Calculated properties

formula, case, method, remark, "initial-state part of the Ta 4f7/2 shift (relative to Ta bonded to 5 N in gaseous Ta(NMe2)5, after adding the adsorbate-free surface's work function) [eV]"
bare NiAl(110), "Ta atom (in a molecule with no bond to the surface; bonded to 5 N) of intact adsorbed Ta(NMe2)5, coverage 1.08 per nm²", r²SCAN ΔSCF on r²SCAN+rVV10 geometries, not checked against measurements; less sure for a transition metal in a compound, 0.79